Q: What does r2SCAN+rVV10 give for ordered Mg0.5Zn0.5Te [P-4m2]?
A: The rms displacement along one axis at 298 K (Mg) is 0.134 Å, the rms displacement along one axis at 298 K (Zn) is 0.135 Å and the rms displacement along one axis at 298 K (Te) is 0.119 Å.

Q: What does r²SCAN give for H3ISr2 [P-3m1]?
A: The rms displacement along one axis at 298 K (Sr) is 0.108 Å, the rms displacement along one axis at 298 K (H) is 0.181 Å and the rms displacement along one axis at 298 K (I) is 0.117 Å.